First-principles data

cubic iron (space group Im-3m, cubic), silicon replacing iron at the pure edge (1/2)⟨111⟩ dislocation, Burgers vector b = 1/2⟨111⟩, ξ = ⟨112⟩, glide on (110), linear defect density of 1 per 7.0 Å / RPBE / shortest interatomic distance to Si in the bulk crystal: 2.48 Å / net charge on the silicon atom from Löwdin population analysis, in the bulk: -0.70 e
GaN (space group P63mc), Si on N's site at the I2 stacking fault on (0001), charge -1 / r2SCAN meta-GGA / nearest-neighbor distance of Si on the site nearest the fault plane: 2.189 Å / Si nearest-neighbour distance far from the fault plane: 2.19 Å